bilayer of α-In2Se3-type Ga2Te3 (fourfold side down) on α-In2Se3-type Ga2Te3 (fourfold side up) midway between AcBbA BcCaB and AcBbA CaAbC stacking, anion positions in capital letters, lowest atomic plane first
functional: optB86b-vdW
remark: not checked against measurements; rough, as the gap is nearly or fully closed; a layer's own planes slip at some shifts, so it may keep its form only by symmetry; sensitive to the choice of valence shells
energy relative to AcBbA BcCaB stacking: 21.74 meV per unit cell
interlayer spacing between the facing atomic planes: 3.545 Å

a bilayer of α-In2Se3-type Al2Se3 (fourfold side down) on α-In2Se3-type Al2Se3 (fourfold side up) in AcBbA AbBcA stacking, sites lettered from the bottom, anions in capitals
functional: HSE06-D3(BJ) on r²SCAN+rVV10 geometries
remark: not checked against measurements; sensitive to the layer spacing, which this method didn't relax
energy relative to AcBbA BcCaB stacking: 100.91 meV per unit cell